DFT results

When Bi7Mg8 (P-3m1) is calculated with r²SCAN+rVV10, the net moment is 0.0 μB per atom.
When LiMgNiSb (F-43m) is calculated with HSE06, the calculated band gap is 0.0 eV.
When Ag2HgS4Sn (I-42m) is calculated with r²SCAN, the net moment is 0.0 μB per atom.
We ran HSE06 on AlBO3 (C2/c) and found that its calculated least direct gap is 8.83 eV.
When a (010)-oriented surface of Cd30S11Se21Sn (Cm) is calculated with r²SCAN+rVV10 (remark: perhaps lowered by a distortion), the surface energy is 0.7 J/m².
When N3PdZr2 (P21/m) is calculated with r²SCAN, the net moment is 0.0 μB per atom.
When a (100)-oriented surface of CoLaSi3 (I4mm) (spin-unpolarized) is calculated with r²SCAN, the surface energy is 1.3 J/m².
When a neutral Te vacancy in Sr9In2As6Te3 (Pmmn) (Te-rich) is calculated with r²SCAN+rVV10, the defect formation energy is 3.9 eV.